Computed values

Rh2Si on top of GaSb(110)
functional: r2SCAN
energy per unit interface area: 0.69 J m-2